DFT results

LDA (VWN) predicts that the (110) surface of MoIr in P4/mmm (7.7 Å film) has a density of states within about 0.2 eV of the Fermi level of 1.048 states/eV per atom.
r²SCAN predicts that a neutral Cd vacancy (site 4 of 4) in Cd7Se5Te2 in I-4m2 (28-atom cell, from the pure elements) has a formation energy of 2.6 eV.
r2SCAN+rVV10 gives a neutral In interstitial in Li2AgInCl6 in R3 (30-atom cell) a theoretical widest gap near the Fermi level of 0.961 eV and a theoretical gap between filled and empty levels of 0.000 eV.
r2SCAN-L predicts that La3Pt2Zn4 in C2/m has a density of states within about 0.4 eV of the Fermi level of 0.750 states/eV per atom.